DFT results

HfWCo2Si2 (hafnium tungsten cobalt silicide) in Pmc21 by DFT (LDA) => density of states within about 0.4 eV of the Fermi level 0.539 states/eV per atom
Ga3NPAs in P3m1, Sn substituting for As, 1 in 4 by SCAN => density of states within about 0.4 eV of the Fermi level 0.128 states/eV per atom
Fe2CoNiB4 (iron cobalt nickel boride) in Pm, B-site Al (Al_B) (next to 2 B, 2 Co, 3 Fe and 2 Ni), with 12.5% aluminum by PW91 => density of states within about 0.4 eV of the Fermi level 0.527 states/eV per atom, spin polarisation near the Fermi level -37.50 %, net spin moment of the cell 1.959 μB, largest spin moment on one atom 0.912 μB
CsCl-type RuAl by revTPSS => density of states within about 0.4 eV of the Fermi level 0.728 states/eV per atom
Al in I4/mmm by DFT-PBEsol => density of states within about 0.4 eV of the Fermi level 0.391 states/eV per atom
Ta-W-Mo compound TaWMo2 in Fm-3m, Mo-site Fe (Fe_Mo), 1 in every 16 substituted by DFT-PBEsol => density of states within about 0.4 eV of the Fermi level 0.528 states/eV per atom
4Hc-TaSe2, Se-site Sb (Sb_Se) (site 2 of 4), 1 in every 24 substituted by PBE+D3(BJ) => density of states within about 0.4 eV of the Fermi level 0.664 states/eV per atom
K2PbP3 in R-3m by DFT-PBEsol (remark: doubtful) => density of states within about 0.4 eV of the Fermi level 0.329 states/eV per atom
δ-TiH2 in Fm-3m, H-site F (F_H), 1 in every 16 substituted by DFT-PBEsol => density of states within about 0.4 eV of the Fermi level 0.529 states/eV per atom
Sr3Ir2O7 in Ccce by r2SCAN+rVV10 (remark: doubtful) => density of states within about 0.4 eV of the Fermi level 0.508 states/eV per atom
Ge7C in P3m1, Ge-site Bi (Bi_Ge) (site 2 of 7), with 3.57% bismuth by SCAN => density of states within about 0.4 eV of the Fermi level 0.146 states/eV per atom
fluorite-type NbH2 in Fm-3m, neutral Nb vacancy, 24-atom cell by DFT (r2SCAN) => density of states within about 0.4 eV of the Fermi level 0.373 states/eV per atom
C15 TaV2 in Fd-3m, neutral Ta vacancy, 24-atom cell by DFT (LDA) => density of states within about 0.4 eV of the Fermi level 1.210 states/eV per atom
Si2CGe in R3m, C-site B (B_C), 1 in every 7 substituted by GFN1-xTB (tight binding) => density of states within about 0.4 eV of the Fermi level 0.156 states/eV per atom
ScTaInC (scandium tantalum indium carbide) in P-6m2, neutral vacancy on the C sublattice (V_C), periodic cell with 32 atoms by DFT-PBE => density of states within about 0.4 eV of the Fermi level 0.451 states/eV per atom
C15 CaIr2 by DFT-PBEsol => density of states within about 0.4 eV of the Fermi level 0.881 states/eV per atom
SnSi2Ge3 in P3m1 by WC => density of states within about 0.4 eV of the Fermi level 0.080 states/eV per atom
BaSrPt2As2 (barium strontium platinum arsenide) in P-3m1, Ba-site K (K_Ba), 1 in every 4 substituted by DFT-PBEsol (remark: doubtful) => density of states within about 0.4 eV of the Fermi level 0.545 states/eV per atom
L10 TiAl, Ti-site Zr (Zr_Ti), with 12.5% zirconium by DFT-PBE => density of states within about 0.4 eV of the Fermi level 0.856 states/eV per atom
costibite CoSbS in Pmn21, neutral Sb-on-Co antisite, 24-atom cell by DFT-PBE => density of states within about 0.4 eV of the Fermi level 0.343 states/eV per atom
ordered Ta0.5Nb0.5Co3 in Fm-3m, Ta-site Zr (Zr_Ta), 1 in every 4 substituted by rev-vdW-DF2 => density of states within about 0.4 eV of the Fermi level 1.083 states/eV per atom
LiAlSi (lithium aluminum silicide) in P4/nmm, Al-site Cd (Cd_Al), with 25% cadmium by WC => density of states within about 0.4 eV of the Fermi level 0.214 states/eV per atom
GeSi4C4Sn in R3m by GFN1-xTB (tight binding) => density of states within about 0.4 eV of the Fermi level 0.088 states/eV per atom, shear modulus (Hill average) 75.52 GPa, Young's modulus (Hill average) 193.9 GPa, elastic constant C11 253.3 GPa, elastic constant C12 68.70 GPa, elastic constant C13 99.92 GPa
L12 Ni3Pt in Pm-3m, neutral vacancy on the Ni sublattice (V_Ni), periodic cell with 32 atoms by DFT-PBE => density of states within about 0.4 eV of the Fermi level 1.517 states/eV per atom, spin polarisation near the Fermi level -54.72 %, net spin moment of the cell 19.02 μB, largest spin moment on one atom 0.845 μB